CsTlMo2O8 (cesium thallium molybdenum oxide) (space group P-3m1) by r2SCAN with spin–orbit coupling → spin splitting of the valence band 0.00 meV, coefficient α of the SOC-induced valence-band spin splitting 0.00 eV Å, conduction-band spin splitting 0.00 meV, CB spin-splitting coefficient α 0.00 eV Å
LaCuPF (space group P4/nmm) by r2SCAN meta-GGA → DOS(E_F) 0.043 per eV per atom
intermetallic VNi3Zn2 (space group P4/mmm) by r2SCAN meta-GGA → heat of formation -0.23 eV atom⁻¹
intermetallic LiCoGa5 (space group P4/mmm) by r2SCAN meta-GGA → mean Li Bader volume 3.4 Å³, mean Co Bader volume 14.0 Å³, mean Ga Bader volume 17.7 Å³